| Crystal | Space group | Method | Volumetric mass density [g cm⁻³] | Formation energy with respect to competing phases [meV per atom] |
|---|---|---|---|---|
| AlAsCl8 | F-43m, no. 216 | r2SCAN+D4 | 2.20 | 24 |